Computed values

The band of the Si-O stretch of O bonded to Si and Zn (one mode per cell) at the reacting site after the step Zn-O-H* + HfCl4 → Zn-O-HfCl3* + HCl (earlier: ZnMe2 binds at O-H and loses Me as CH4, then H2O replaces the grafted group's Me with OH, releasing CH4) on alpha-cristobalite SiO2 (101) surface carrying 4.9 × 10¹⁴ single silanols/cm² (1.6 nm² cell) was studied in r²SCAN+rVV10 (remark: the product may have lower forms), where its mean length of the bonds involved in the stretch equals 1.587 Å and its axial component of the bond's Cartesian interatomic force constant equals 32.4 eV/Å².